Calculated properties

- Pb₃SeTe₂ (001) surface [Immm], film 13.4 angstroms in thickness: MGGAC E_vac − E_CBM 4.1 eV
- Ti₂CoPd (110) surface [P4/mmm], film 5.9 angstroms in thickness: r²SCAN (remark: doubtful) mean nearest-neighbour (NN) spacing 2.551 angstrom, film thickness (nucleus to nucleus) 4.187 angstrom, shortest interatomic contact 2.466 angstrom